Simulation summary

| Crystal | Symmetry | Case | Theory | Result |
|---|---|---|---|---|
| B6NP4As | P3m1 | at 2.5 GPa | GLLB-SC | computed smallest direct gap 0.601 eV |
| ReWS3Se | P3m1 | - | r²SCAN+D3(BJ) | density of states within about 0.4 eV of the Fermi level 0.309 states/eV per atom; spin polarisation near the Fermi level 54.25 %; shear modulus (Hill average) 26.46 GPa; Young's modulus (Hill average) 68.43 GPa; elastic constant C11 146.6 GPa; elastic constant C12 85.84 GPa |
| C5H10N2O5 | C2/c | at 1.5 GPa | evGW0@r²SCAN | computed smallest direct gap 8.525 eV |
| NbAl5 | R32 | - | HSE06 | bulk modulus 112 GPa |